Calculated properties

formation of H₂O and Zn(OH)(OTeH)(H₂O)₂ from H₂O₂ and Zn(OH)(TeH)(H₂O)₂ in aqueous solution, undissociated molecules at 1 mol/L in pure water, no explicit solvent by ωB97M-V/C-PCM//B3LYP-D4 (remark: checked against only a few measurements) => Gibbs free energy change for the reaction at 25 °C -168.6 kJ mol⁻¹
the aqueous reaction Br2 + AlCl2(SbH2)(H2O) → SbH2Br + AlBrCl2(H2O), undissociated molecules at 1 mol/L in pure water, no explicit solvent by DLPNO-CCSD(T)/CBS//B3LYP-D4 plus ωB97M-V/SMD solvation (remark: checked against only a few measurements) => Gibbs free energy change for the reaction at 25 °C -293.9 kJ mol⁻¹
formation of CdF(OH)(H₂O)₂ and TeH₂ from HF and Cd(OH)(TeH)(H₂O)₂ in aqueous solution, undissociated molecules at 1 mol/L in pure water, no explicit solvent by r²SCAN-D4/SMD//B3LYP-D4 (remark: checked against only a few measurements; the continuum hydrates HF too weakly) => Gibbs free energy change for the reaction at 25 °C 55.6 kJ mol⁻¹
formation of HCl and SiH₃(OGeH₃) from HOCl and SiH₃(GeH₃) in aqueous solution, undissociated molecules at 1 mol/L in pure water, no explicit solvent by LC-ωPBE-D3(BJ)/SMD//B3LYP-D4 (remark: checked against only a few measurements) => Gibbs free energy change for the reaction at 25 °C -339.6 kJ mol⁻¹
the aqueous reaction Si(OH)3(OB(OH)2) + H2O2 → B(OH)3 + Si(OH)3(OOH), undissociated molecules at 1 mol/L in pure water, no explicit solvent by ωB97M-V/SMD//B3LYP-D4 (remark: checked against only a few measurements) => Gibbs free energy change for the reaction at 25 °C 13.3 kJ mol⁻¹, reaction electronic energy 19.0 kJ mol⁻¹
formation of Si(OH)₃(CH₃) and SiF₃(OH) from H₂O and Si(OH)₃(CH₂SiF₃) in aqueous solution, undissociated molecules at 1 mol/L in pure water, no explicit solvent by PBE0-D3(BJ)/SMD//B3LYP-D4 (remark: checked against only a few measurements) => Gibbs free energy change for the reaction at 25 °C -78.6 kJ mol⁻¹
aqueous reaction H14F2Si10 (SMILES F[Si]1(F)[SiH]2[SiH2][SiH]3[SiH2][SiH]([SiH2]2)[SiH2][SiH]1[SiH2]3) + HOCl → HCl + H14F2OSi10 (SMILES F[Si]1(F)O[SiH]2[SiH2][SiH]3[SiH2][SiH]([SiH2]2)[SiH2][SiH]1[SiH2]3), undissociated molecules at 1 mol/L in pure water, no explicit solvent by DLPNO-CCSD(T)/CBS//B3LYP-D4 plus ωB97M-V/SMD solvation (remark: checked against only a few measurements) => Gibbs free energy change for the reaction at 25 °C -435.7 kJ mol⁻¹
reaction in water with H₂O₂ and Sn(OH)(CH₃)₂(OSn(OH)₂(CH₃)) as reactants and Sn(OH)(CH₃)₂(OOH) and Sn(OH)₃(CH₃) as products, undissociated molecules at 1 mol/L in pure water, no explicit solvent by DLPNO-CCSD(T)/CBS//B3LYP-D4 plus ωB97M-V/SMD solvation (remark: checked against only a few measurements) => Gibbs free energy change for the reaction at 25 °C 4.2 kJ mol⁻¹
formation of CH₃COOH and Si(OH)₃(OSiH₂PH₂) from CH₃C(O)OOH and Si(OH)₃(SiH₂PH₂) in aqueous solution, undissociated molecules at 1 mol/L in pure water, no explicit solvent by ωB97M-V/SMD//B3LYP-D4 (remark: checked against only a few measurements) => Gibbs free energy change for the reaction at 25 °C -553.8 kJ mol⁻¹, reaction electronic energy -561.6 kJ mol⁻¹
formation of SiF₃(OSiH₂PH₂) and H₂O from SiF₃(SiH₂PH₂) and H₂O₂ in aqueous solution, undissociated molecules at 1 mol/L in pure water, no explicit solvent by ωB97M-V/C-PCM//B3LYP-D4 (remark: checked against only a few measurements) => Gibbs free energy change for the reaction at 25 °C -538.8 kJ mol⁻¹
aqueous reaction H2O + H10Si5 (SMILES [SiH2]1[SiH2][SiH2][SiH2][SiH2]1) → SiH2(OH)(SiH2SiH2SiH2SiH3), undissociated molecules at 1 mol/L in pure water, no explicit solvent by LC-ωPBE-D3(BJ)/SMD//B3LYP-D4 (remark: checked against only a few measurements) => Gibbs free energy change for the reaction at 25 °C -42.1 kJ mol⁻¹
reaction of H₃PO₄ with Hf(OH)₃(OHfF₂(OH)) in aqueous solution to form P(O)(OH)₂(OHfF₂(OH)) and Hf(OH)₄, undissociated molecules at 1 mol/L in pure water, no explicit solvent by r²SCAN-D4/SMD//B3LYP-D4 (remark: checked against only a few measurements) => Gibbs free energy change for the reaction at 25 °C -6.3 kJ mol⁻¹
aqueous process that converts H₂O + In(OH)₂(OInCl₂(H₂O))(H₂O) to InCl₂(OH)(H₂O) + In(OH)₃(H₂O), undissociated molecules at 1 mol/L in pure water, no explicit solvent by PBE0-D3(BJ)/SMD//B3LYP-D4 (remark: checked against only a few measurements) => Gibbs free energy change for the reaction at 25 °C 46.3 kJ mol⁻¹
the aqueous reaction H2O2 + H16GeO2Si9 (SMILES O[Si]1(O)[SiH]2[SiH2][SiH]3[SiH2][SiH]([SiH2]2)[SiH2][GeH]1[SiH2]3) → H2O + H16GeO3Si9 (SMILES O[Si]1(O)[O][GeH]2[SiH2][SiH]3[SiH2][SiH]([SiH2][SiH]1[SiH2]3)[SiH2]2), undissociated molecules at 1 mol/L in pure water, no explicit solvent by r²SCAN-D4/SMD//B3LYP-D4 (remark: checked against only a few measurements) => Gibbs free energy change for the reaction at 25 °C -439.1 kJ mol⁻¹
reaction in water with reactants Si(OH)₂(OSiH₃)(CH₂NH₂) and H₃PO₄ and products Si(OH)₂(CH₂NH₂)(OP(O)(OH)₂) and SiH₃(OH), undissociated molecules at 1 mol/L in pure water, no explicit solvent by DLPNO-CCSD(T)/CBS//B3LYP-D4 plus ωB97M-V/SMD solvation (remark: checked against only a few measurements) => Gibbs free energy change for the reaction at 25 °C -52.9 kJ mol⁻¹
formation of NH₃ and GeF₃Cl from HCl and GeF₃(NH₂) in aqueous solution, undissociated molecules at 1 mol/L in pure water, no explicit solvent by DLPNO-CCSD(T)/CBS//B3LYP-D4 plus ωB97M-V/SMD solvation (remark: checked against only a few measurements) => Gibbs free energy change for the reaction at 25 °C -9.7 kJ mol⁻¹